With r2SCAN+rVV10, we obtain for tetragonal Ag2TiBr2F4 (No. 139) (spin-unpolarized) a formation energy of -2.17 eV/atom.
With r2SCAN+rVV10, we obtain for rhombohedral (H3O)Cl3 (No. 160) a formation energy of -0.70 eV/atom.
With r2SCAN+rVV10, we obtain for (H3O)H3PO4(H2PO4) (P1) (no spin) a formation energy of -1.53 eV/atom.
Calculations on orthorhombic cesium magnesium silicide (Cs2MgSi4) (No. 23) with DFT-r2SCAN yield a formation energy of 0.03 eV/atom.
Calculations on NaCoF4 (Fdd2) with r2SCAN+U yield a formation energy of -2.43 eV/atom.
Calculations on orthorhombic ThBr2F2 (No. 63) with r2SCAN+rVV10 yield a formation energy of -3.21 eV/atom.
Calculations on trigonal cesium lead fluoride (Cs2PbF6) (No. 164) with HSEsol yield a formation energy of -2.52 eV/atom.
With DFT-r2SCAN, we obtain for LiRhIn (P63/mmc) a formation energy of -0.41 eV/atom.
Calculations on monoclinic AgAsP3Br (No. 4) with DFT-r2SCAN yield a formation energy of -0.14 eV/atom.
Calculations on K4(CO3)(O2) (P-1) with DFT-r2SCAN yield a formation energy of -1.59 eV/atom.
As measured, TlI (Cmcm) has a formation enthalpy of -124.2 kJ/mol (298 K). With DFT-PBE, we obtain for TlI (Fm-3m) a formation energy of -0.68 eV/atom.
Calculations on Zr2TiSe6 (P-3m1) with r2SCAN+D4 yield a formation energy of -1.47 eV/atom.